According to r2SCAN molecular dynamics, the recoil ejection of Ti from the surface of initially bare TiN(100), then modified (N replaced by O: 2.8 per nm²) (kick along the outward normal to the Ti atom, which has 3 Ti-N and 2 Ti-O bonds to the surface and lies 0.22 Å below the highest atom, 0.71 nm² cell at 0 K, one trajectory after a recoil of 8.224 eV) has a rise of the Ti (at 108.16 fs) of 3.54 Å, a rise of the Ti (at 136.23 fs) of 4.03 Å and a rise of the Ti (at 167.1 fs) of 4.52 Å.